{"compound": "Ir1 Ni15 Zn4", "space_group": "P4/mmm", "method": "r2SCAN", "theoretical band gap with spin-orbit coupling [eV]": 0.00}
{"compound": "Bi2CuIrO6", "space_group": "P-1", "method": "r2SCAN+U", "theoretical band gap with spin-orbit coupling [eV]": 0.00}
{"compound": "Pd9 Sb2 Sr1", "space_group": "I4_1/amd", "method": "r2SCAN", "theoretical band gap with spin-orbit coupling [eV]": 0.00}
{"compound": "Mn1 O16 P4 Sb3", "space_group": "Pm", "method": "r2SCAN+U", "theoretical band gap with spin-orbit coupling [eV]": 0.00}
{"compound": "Na2 S4 Sn1 Zr1", "space_group": "P2/m", "method": "r2SCAN", "theoretical band gap with spin-orbit coupling [eV]": 0.00}
{"compound": "Sn1 Y2 Zn3", "space_group": "Fmmm", "method": "r2SCAN", "theoretical band gap with spin-orbit coupling [eV]": 0.00}
{"compound": "Nb6CoSn2", "space_group": "P-62m", "method": "r2SCAN", "theoretical band gap with spin-orbit coupling [eV]": 0.00}
{"compound": "Dy3 S8 Sc1 Tl4", "space_group": "R-3m", "method": "HSE06", "remark": "4f levels left out", "theoretical band gap with spin-orbit coupling [eV]": 1.60}